Calculated properties

HSE06+D3 gives CuHf$_{2}$Se$_{4}$Br (P$\bar{3}$m1, No. 164) a formation energy per atom of -1.23 eV/atom.
r2SCAN predicts that CaZr(BO3)2 (R-3) has a maximum zone-center phonon frequency without the nonanalytic correction of 1239 cm-1, a frequency of the most intense Raman mode in the 120–400 cm⁻¹ range of 384 cm-1, a dS/dΩ of the strongest Raman line within 120–400 cm⁻¹ of 62.5 10⁻⁹ per cm and steradian, a combined scattering efficiency of all Raman peaks from 120 to 400 cm⁻¹ (longitudinal optical phonons omitted) of 84.8 10⁻⁹ per cm and steradian and an integrated intensity of the strongest Raman peak between 120 and 400 cm⁻¹ relative to the whole spectrum of 30 %.
r²SCAN+rVV10 predicts that La2SbCl2 (P-3m1) has a formation energy per atom of -2.14 eV/atom.
r²SCAN, of the electrons alone gives SbI$_{3}$ (Cc, No. 9) a double refraction of 0.430 and a RI of 2.678. Experiment gives SbI3 (R-3) a size of the birefringence of 0.46 (single crystal, at 700 nm, 295 K, uniaxial negative) and a refractive index of 2.78 (at 589 nm, 298 K).
vdW-DF-cx predicts that Pb2Ta3S6 (R3m) has a theoretical band-gap energy of 0.00 eV.
PBEsol predicts that hafnium hydride (Hf$_{5}$H$_{3}$) (R$\bar{3}$m, No. 166) has a formation energy per atom of -0.31 eV/atom.
r²SCAN+rVV10 gives potassium calcium arsenide (KCa$_{4}$As$_{3}$) (P4/mmm, No. 123) an atomic volume of 33.9 Å³ per atom.
DD-r²SCANH with spin-orbit coupling predicts that Sb$_{2}$(AsO$_{4}$)(PO$_{4}$) (P$\bar{1}$, No. 2) has a theoretical band-gap energy of 6.23 eV.
r²SCAN+rVV10 with independent particles and HSE06's gap, where absorption reaches 1 per μm predicts that mercury tin fluoride (Hg$_{3}$SnF$_{6}$) (P$\bar{1}$, No. 2) (remark: by direct transitions alone, 0.42 eV above the indirect gap) has an E(α = 1 μm⁻¹) of 2.84 eV.
r²SCAN with spin-orbit coupling, by independent particles and with the shift to HSE06's gap predicts that Sr3SnTe4 (I4/mmm) (gap: HSE06, wavelength: 589, thickness: 500) has a spread of the absorption onset energy E$_{onset}$ between polarisations (with SOC) of 1.26 eV, a maximum theoretical photovoltaic efficiency of a 500 nm thick absorber layer including spin-orbit coupling of 32.3 % and an ion-clamped dielectric constant (independent-particle approximation, SOC included) of 9.34.
r²SCAN, from the Fermi surface gives the Y-Au-In compound YAuIn (P$\bar{6}$2m, No. 189) a ⟨ω$_{p}$⟩ of 3.37 eV.
r²SCAN+D4 predicts that BIO$_{2}$F$_{2}$ (Cc, No. 9) has an atomic volume of 13.9 Å³ per atom.
r²SCAN+rVV10 gives BiTeI (Pnma, No. 62) an atomic volume of 37.8 Å³ per atom.
r2SCAN gives nickel rhodium phosphide (NiRhP) (P$\bar{6}$2m, No. 189) an atomic volume of 11.8 Å³ per atom.
r²SCAN+U predicts that LiNbO3-type MnSnO$_{3}$ has a maximum atomic magnetic moment μ$_{max}$ of 4.18 μB, a saturation magnetization of 0.00 T and an energy by which FM order is favored over the best competing order of -17 meV per magnetic atom.
r²SCAN+rVV10 predicts that Ca$_{3}$Ge$_{3}$H$_{2}$ (Cmcm, No. 63) has a calculated density of 3.73 g/cm3, an E$_{compound}$ − E$_{competing}$ phases of 32 meV per atom, a cohesive energy of 3.57 eV/atom and a D(E$_{F}$) of 0.19 per eV per atom.
r2SCAN predicts that Ca2PbMoO6 (R3) has a calculated density of 5.82 g/cm3, an E$_{compound}$ − E$_{competing}$ phases of 71 meV per atom and a cohesive energy of 5.44 eV/atom.
r²SCAN, of the electrons alone, at long wavelengths gives lithium barium strontium fluoride (Li$_{2}$BaSrF$_{6}$) (Fm$\bar{3}$m, No. 225) a RI of 1.556 and a double refraction of 0.000.
phonons alone in PBEsol, with the spins held in order, at 300 K predicts that L21 HfMnRh$_{2}$ has a phonon-limited electrical resistivity at 300 K of 9.50 μΩ-cm and a mean free path of conduction electrons at 300 K limited by lattice vibrations alone of 26.3 nm.
r²SCAN+rVV10 predicts that orthorhombic GeS has a lowest Γ-point optical vibrational wavenumber of 44 cm-1 and a top of the phonon spectrum at Γ with the LO–TO correction applied of 338 cm-1.
r²SCAN+rVV10 predicts that InSeBr (R3m, No. 160) has a calculated density of 5.34 g/cm3, an E$_{compound}$ − E$_{competing}$ phases of 20 meV per atom and a cohesive energy of 3.10 eV/atom. Measurements on InSeBr (CdCl2 type, R-3m) find a density of 5.11 g/cm³ (experimental density, not X-ray).
phonons alone in PBEsol, at 300 K gives sodium magnesium phosphide (Na$_{2}$MgP) (P4/nmm, No. 129) an electron mean free path λ (300 K) of 29.5 nm.
r2SCAN predicts that the Yb-Pt-Sn compound YbPtSn (P$\bar{6}$2m, No. 189) has a formation energy per atom of -1.05 eV/atom.
r²SCAN+D4, averaged at 300 K predicts that epsilon-MoO$_{3}$ has an average hole effective mass of 1.79 m_e.